Computed values

SiFI3 adsorbed on Si-terminated PtSi(011) (axes b < a < c); rev-vdW-DF2 (remark: a pose with a barely broken bond is lower; some starts fell apart, so it may be short-lived); adsorbate F–Si bond length: 1.60 Å; longest intra-adsorbate Si-I bond length: 2.45 Å